Crystal  Space group  Case  Method  Ni–Ni distance for the most elongated Ni–Ni neighbor pair under 0% shear strain [Å]  Ni–Ni distance for the most elongated Ni–Ni neighbor pair under 1.4% shear strain [Å]  Ni–Ni distance for the most elongated Ni–Ni neighbor pair under 3.5% shear strain [Å]  Ni–Ni distance for the most elongated Ni–Ni neighbor pair under 7% shear strain [Å]  Ni–Ni distance for the most elongated Ni–Ni neighbor pair under 10.5% shear strain [Å]  Ni–Ni distance for the most elongated Ni–Ni neighbor pair under 12.2% shear strain [Å]
Ni  Fm-3m, no. 225  fully relaxed (111)[1-10] shear deformation  DFT-PBEsol  2.450  2.463  2.485  2.526  2.574  2.601